PBEsol on rescaled r2SCAN geometries predicts that interstitial B in TiSi2 (space group Cmcm) (most stable site, B next to 3 Si and 2 Ti, B taken from α-rhombohedral B) (remark: not checked against measurements) has an E_sol (no ZPE) of 2.29 eV. r²SCAN gives a vanadium interstitial in zirconium(III) nitride (space group Fm3̄m, cubic) (remark: not checked against measurements) a heat of solution of V from bulk vanadium of 7.78 eV. optB86b-vdW on r2SCAN geometries predicts that Rhᵢ in ruthenium monosilicide (space group Pm3̄m, cubic) (remark: not checked against measurements) has a heat of solution of Rh from bulk rhodium of 6.51 eV. r²SCAN gives Ge_{O} in iridium(IV) oxide (space group P4₂/mnm, tetragonal) (rich limits from the elemental reference phases or the onset of spontaneous vacancy formation, neglecting secondary compound phases) (remark: not checked against measurements) a dissolution energy of Ge from bulk Ge (Ir-rich) of 3.96 eV and a dissolution energy of Ge from bulk Ge (O-rich) of 5.39 eV. r2SCAN+rVV10 on r2SCAN geometries predicts that interstitial Ni in amorphous Hf₂Si₂O₅N₂ (q = -1, midgap Fermi level, mean over the most stable site in each supercell) (remark: not checked against measurements; a learned potential made the glass) has an incorporation energy with respect to bulk Ni of 2.33 eV and a solution energy relative to a free nickel atom of -2.52 eV. PBEsol on rescaled r2SCAN geometries gives Cl bound to the N vacancy in dititanium nitride (space group P4₂/mnm, tetragonal) (Cl neighboring 6 Ti, incl. N vacancy formation, μ_Cl from HCl with H₂ as product, μ_N from pure N) (remark: not checked against measurements) an E_sol (no ZPE) of 4.93 eV and a ZPE-corrected solution energy (ZPE from r2SCAN) of 4.95 eV. r2SCAN on r2SCAN+rVV10 geometries gives one Ne atom in glassy Y₂Si₂O₇ (most favorable site in one cell, center to nearest glass atom 2.56 Å before insertion, shortest contact after insertion 2.64 Å for Ne–O) (remark: not checked against measurements; a learned potential made the glass) an insertion energy (from the gas phase, negative when bound) of 0.10 eV. r²SCAN predicts that Mgᵢ in tungsten mononitride (space group Pm3̄m, cubic) (remark: not checked against measurements) has a heat of solution of Mg from bulk magnesium of -1.30 eV.